Simulation summary

Crystal  Space group  Theory  Average volume per atom [A^3/atom]
GaIn2SbAs2  I-4m2, no. 119  PBE  29.7